At the DFT (PBEsol) level, ScPtPdZn(100) surface (I-4m2) (t_film = 8.2 Å) shows a work function Φ of 4.14 eV.
At the DFT (PBEsol) level, a (001) film of Sc2Zr2N3 (about 11 Å thick (on the ordered crystal's own axes), with Sn for the outermost Zr) shows a work function Φ of 3.32 eV.
At the DFT (r2SCAN) level, Rh5Cu(110) surface (C2/m) (t_film = 13.6 Å) shows a work function Φ of 4.60 eV.
At the r²SCAN+SOC level, YScAgCu(110) surface (P4mm) (t_film = 4.8 Å) shows a work function Φ of 3.33 eV.
According to hybrid DFT (HSE06), Ti2Ta5(100) surface (I4/mmm) (t_film = 4.9 Å) has a work function Φ of 3.57 eV.
According to r²SCAN+SOC, ScGe(001) surface (I41/amd) (t_film = 10.0 Å) has a work function Φ of 2.84 eV.
According to DFT (PBEsol), layered hexagonal MgMoN2(11-20) surface (t_film = 4.3 Å) has a work function Φ of 3.86 eV.
At the hybrid DFT (HSE06) level, LuIrSn(10-10) surface (P-62m) (t_film = 6.4 Å) shows a work function Φ of 3.69 eV.
According to OFR2, Ga3Bi(10-10) surface (P63/mmc) (t_film = 17.1 Å) has a work function Φ of 4.03 eV.
At the DFT (r2SCAN) level, Sc6RuGa2(10-10) surface (P-62m) (t_film = 6.6 Å) shows a work function Φ of 3.42 eV.
According to rVV10, PuCoC2(010) surface (Amm2) (t_film = 11.2 Å) (remark: doubtful) has a work function Φ of 4.06 eV.
At the hybrid DFT (HSE06) level, Ra2AuO3(001) surface (Immm) (t_film = 20.1 Å) shows a work function Φ of 1.34 eV.